DFT results

rock-salt LuN was studied in HSE06, where its theoretical band gap equals 1.15 eV. Experiment gives it a band gap of 1.55 eV (rock-salt).
ordered In0.5Ga0.5 (space group Pm-3m, #221) was studied in LDA (VWN), where its theoretical band gap equals 0.00 eV.